Calculated properties

Within HSE06, trigonal CsInHfF6 in P3m1, no. 156 is found to have a calculated minimum direct band gap of 5.79 eV, a theoretical density of 5.05 g/cm3 and a decomposition energy (negative if stable) of 27 meV/atom.
SbTeI in Pnma was studied in HSE06, where its calculated minimum direct band gap equals 1.63 eV.
Within HSE06+D3, tetragonal CsLa2Br4Cl in P4/mbm, no. 127 is found to have a calculated minimum direct band gap of 0.90 eV, a theoretical density of 5.00 g/cm3 and a decomposition energy (negative if stable) of 59 meV/atom.
Within r2SCAN, tetragonal BaLaNiRuO6 in I-4, no. 82 is found to have a calculated minimum direct band gap of 1.26 eV.
Within r2SCAN, trigonal Sr4Zn2Sn3N8 in P-3m1, no. 164 is found to have a calculated minimum direct band gap of 0.89 eV.
Ba2CdO2S in R3m was studied in HSE06, where its calculated minimum direct band gap equals 3.45 eV.
Within HSE06+D3, orthorhombic gallium oxychloride in Pca2_1, no. 29 is found to have a calculated minimum direct band gap of 4.37 eV, a theoretical density of 3.42 g/cm3 and a decomposition energy (negative if stable) of -2 meV/atom.
Within r2SCAN+D3, tetragonal La2O2Br in I4/mmm, no. 139 is found to have a calculated minimum direct band gap of 0.45 eV.
MnReO4 in Cm was studied in r2SCAN, where its calculated minimum direct band gap equals 0.25 eV.
monoclinic Rb2GeSe3 in C2/m, no. 12 was studied in r2SCAN+rVV10, where its calculated minimum direct band gap equals 1.92 eV.
Within HSE06, tetragonal BaBe2N2 in I4/mcm, no. 140 is found to have a calculated minimum direct band gap of 2.40 eV.
NaAuSe in Cmcm was studied in HSE06, where its calculated minimum direct band gap equals 2.89 eV.
triclinic Tl2GeSe3 in P-1, no. 2 was studied in HSEsol, where its calculated minimum direct band gap equals 1.78 eV, its bandgap calculated with spin–orbit coupling (SOC) equals 1.51 eV, its theoretical density equals 6.88 g/cm3 and its decomposition energy (negative if stable) equals -2 meV/atom. In the lab, Tl2GeSe3 (P-1) shows a band gap of 1.7 eV (triclinic) and a density of 6.81 g/cm³ (triclinic, X-ray density).
monoclinic HgGaCl4 in C2/m, no. 12 was studied in HSE06, where its calculated minimum direct band gap equals 4.09 eV.
monoclinic Cs2Zn3O4 in C2/c, no. 15 was studied in HSE06, where its calculated minimum direct band gap equals 3.34 eV, its theoretical density equals 5.76 g/cm3 and its decomposition energy (negative if stable) equals 8 meV/atom.
Within HSE06, hexagonal Ac3AgGeS7 in P6_3, no. 173 is found to have a calculated minimum direct band gap of 3.31 eV, a theoretical density of 5.99 g/cm3 and a decomposition energy (negative if stable) of -36 meV/atom.
Within HSEsol, orthorhombic Cs2Pt3Se4 in Fmmm, no. 69 is found to have a calculated minimum direct band gap of 2.37 eV, a theoretical density of 7.46 g/cm3 and a decomposition energy (negative if stable) of -37 meV/atom.
Within HSE06, hexagonal Mn2CrSe3 in P6_3/mcm, no. 193 is found to have a calculated minimum direct band gap of 1.13 eV.
Within HSE06, Cs2KScF6 in Fm-3m is found to have a calculated minimum direct band gap of 8.98 eV, a theoretical density of 3.88 g/cm3 and a decomposition energy (negative if stable) of -29 meV/atom.
Within r2SCAN+U+rVV10, tetragonal Tl2NiMnBr6 in P4/mbm, no. 127 is found to have a calculated minimum direct band gap of 1.95 eV.
tetragonal AgMn2InTe4 in I-42m, no. 121 was studied in HSE06, where its calculated minimum direct band gap equals 2.13 eV.
La2CoMnO6 in P21/c was studied in r2SCAN+U, where its calculated minimum direct band gap equals 2.09 eV.
Within r2SCAN+U, monoclinic ordered Sr0.5Ca0.5MnO3 in P2_1/m, no. 11 is found to have a calculated minimum direct band gap of 1.13 eV.
tetragonal Ba3SiTeS4 in I4/mcm, no. 140 was studied in HSEsol, where its calculated minimum direct band gap equals 2.81 eV, its bandgap calculated with spin–orbit coupling (SOC) equals 2.76 eV, its theoretical density equals 4.51 g/cm3 and its decomposition energy (negative if stable) equals 71 meV/atom.
rhombohedral SrTiAs2O6 in R-3, no. 148 was studied in r2SCAN, where its calculated minimum direct band gap equals 2.33 eV.
orthorhombic bismuth selenochloride in Pnma, no. 62 was studied in HSE06, where its calculated minimum direct band gap equals 2.43 eV.
Within r2SCANh, rhombohedral KLi2Sb in R-3m, no. 166 is found to have a calculated minimum direct band gap of 1.45 eV, a theoretical density of 2.60 g/cm3 and a decomposition energy (negative if stable) of 7 meV/atom.
Within r2SCAN+rVV10, monoclinic Tl2BaSnS4 in Cc, no. 9 is found to have a calculated minimum direct band gap of 1.80 eV.
Within HSE06, hexagonal calcium fluoride in P6_3/mmc, no. 194 is found to have a calculated minimum direct band gap of 8.19 eV and a theoretical density of 3.46 g/cm3. In experiments on CaF2 (cubic, Fm-3m), the density is 3.18 g/cm³ (293 K). In experiments on CaF2 (fluorite, Fm-3m), the smallest direct gap is 11.7 eV (single crystal, Γ15-Γ1 interband transition, above exciton peak, reflection spectra).
Within r2SCANh, tetragonal LaAuOS in P4/nmm, no. 129 is found to have a calculated minimum direct band gap of 1.33 eV, a bandgap calculated with spin–orbit coupling (SOC) of 1.20 eV, a theoretical density of 8.56 g/cm3 and a decomposition energy (negative if stable) of 163 meV/atom.
Within r2SCAN, orthorhombic SrTiSi2O7 in Cmcm, no. 63 is found to have a calculated minimum direct band gap of 4.32 eV.
cubic MgIr2Se4 in Fd-3m, no. 227 was studied in HSE06, where its calculated minimum direct band gap equals 1.91 eV.